crystal  space group  case  theory  remark  result
diamond cubic Si  Fd-3m  Au on Si's site next to N on Si's site, charge -1, spin 1/2, about Cs symmetry, nucleus: Si with 4 Si at 2.31 to 2.36 Å, 3.83 Å from the atom with the most spin, mean of 2 alike  HSE  the isotropic part lacks core polarization  ²⁹Si principal hyperfine coupling constant (smallest in magnitude) -16.6 MHz; intermediate-magnitude principal value of the ²⁹Si hyperfine tensor -16.7 MHz; ²⁹Si HF tensor principal value A_ii (largest in magnitude) -24.2 MHz
solid Ti(C5Me5)(C3H3N2)3 (C3H3N2 has SMILES c1cn[n-]c1)  -  crystalline molecular solid, C2/c symmetry, primitive-cell Z = 4  PBE0-D4//rev-vdW-DF2  the same calculation in rev-vdW-DF2 missed its lab check on differences between like compounds  E_sub (no ZPE or thermal corrections) 127.5 kJ/mol; molar enthalpy of sublimation at T = 298 K, taken as the electronic sublimation energy minus 2RT 122.6 kJ/mol; dispersion component (D4) of the static energy of sublimation 135.8 kJ/mol
clean Cu(111) compared with amorphous SiO2 with an OH density of 4.1 nm⁻²  -  initial uptake of pentakis(dimethylamido)tantalum after the inhibitor bis(dimethylamino)dimethylsilane (100 Pa; a full layer wherever it stays), 10 Pa precursor partial pressure  transition-state theory on optB88-vdW//r²SCAN+rVV10 (no better than guessing on published processes)  r2SCAN+rVV10 missed its lab check on sticking probabilities; first steps on ideal surfaces, not a film's selectivity; one patch of a glass that a learned potential made; the slab has a lower form; this approach missed its lab check on selectivity; uptake on Cu(111) may be too high; uptake on SiO2 may be too high  decadic logarithm of the uptake rate ratio r(Cu(111))/r(SiO2) at 150 °C 13.6; decadic logarithm of the uptake rate ratio r(Cu(111))/r(SiO2) at 250 °C 12.8; decadic logarithm of the uptake rate ratio r(Cu(111))/r(SiO2) at 350 °C 11.9
the reaction Pt(CH2)(CH3)2(Cp)* → Pt(CH3)2(Cp)* + CH2* on Si-terminated PtSi(011) (axes b < a < c)  -  -  RPBE//rev-vdW-DF2  -  E_TS − E_IS, with the adsorbed reactant as initial state 1.12 eV